Computed values

Q: What does r²SCAN+rVV10 give for the reaction N (adatom) + Si (top layer) → N (top layer) + Si (adatom) (incorporation of an adatom) on 2×1 reconstruction of the clean Si(001) surface (lateral cell area of 2.36 nm²)?
A: The average N-surface bond length for an adsorbed N atom is 1.65 Å and the mean length of the bonds between nitrogen in the uppermost layer and neighbouring host atoms is 1.81 Å.